Formula  Symmetry  Method  Result
Ca3MoO6  No. 148  r²SCAN  crystallographic density D_x 3.76 g/cc; decomposition energy (negative if stable) -1 meV per atom; cohesive energy 5.83 eV atom⁻¹
Ti8IrPt7Ge8  No. 44  r²SCAN  E_form -0.80 eV atom⁻¹
CsLuZn2Te4  No. 164  r2SCAN+rVV10  modulus of rigidity (G) 20 GPa; Young's modulus of elasticity 51 GPa
AgAlSi2As4  No. 82  HSE06+D3  net spin moment 0.00 Bohr magnetons per atom
Cu2Ga4(NH3)2Se7  No. 44  rev-vdW-DF2  calculated band gap E_g 0.00 eV
Ac2BiO2  No. 64  r²SCAN  E_form -2.89 eV atom⁻¹
KNa2Ge3S6  P-1  HSE  calculated band gap E_g 2.78 eV
Cd3Zn7Al4Se15  No. 8  r²SCAN  volume per atom 24.2 Å3/atom